[GGA-PBE] Mg2Ni3P in No. 166: average DOS within approximately ±0.2 eV of the Fermi level = 0.527 states/eV per atom
[GGA-PBE] Ga2AlInSe6 in No. 8: harmonic average of the effective mass of holes over crystal directions = 0.807 m0
[LDA] Sr2InSbO6 in P4/mmm: enthalpy of formation = -2.4 eV atom⁻¹
[PET-MAD-S 1.6 (machine-learned potential)] ZrSi5C3Ge3 in No. 156: V/N = 15 A^3/atom
[PBE+D3(BJ)] Sn3GeS2Se6 in No. 164, biaxial ε∥ = -1.6%, (0001) plane: strain energy per atom = 5.132 meV/atom, average in-plane stress (tensile positive) = -2.127 GPa
[PW91] CaCdAsI in No. 25, at a pressure of 1 GPa: computed bandgap energy = 1.1 eV
[r2SCAN+D3(BJ)] InB3N3As in No. 25: enthalpy of formation = 0.0 eV atom⁻¹
[PET-OMAD-S (machine-learned potential)] Ge2SnSiN4 in I-4: enthalpy of formation = 0.1 eV atom⁻¹
[LDA] Cs2RbTaS8 in No. 121: effective mass of electrons = 0.71 m0
[PBE+U] RbMnP3O9 in No. 146: unit-cell edge length a = 10.67 Å, lattice parameter c = 7.254 Å
[GGA-PBEsol] MgLa2S4 in Fd-3m, at 3 GPa: unit-cell edge length a = 11.35 Å, D_calc = 3.911 g cm⁻³, mean nearest-neighbour (NN) spacing = 2.575 Å, d_min(La–first shell) = 2.827 Å, maximum distance from La to its first-shell neighbors = 2.827 Å, relative change in volume ΔV/V0 = -4.601 %
[GGA-PBEsol] Li2CuNbO4 in P-6m2: average DOS within approximately ±0.2 eV of the Fermi level = 0.260 states/eV per atom
[LAK] MgSnO2 in No. 11, under uniaxial strain of +1% in the [010] direction: harmonic average of the effective mass of holes over crystal directions = 1.549 m0
[GGA-PBEsol] TiVO4 in No. 7: enthalpy of formation = -2.8 eV atom⁻¹
[GGA-PBEsol] Cu2Mn2AsSb in P4mm (remark: not the ground state): V/N = 15 A^3/atom
[PBE+U] CsRb2CoF6 in P-1: largest single-site spin moment (m_max) = 3.270 μ_B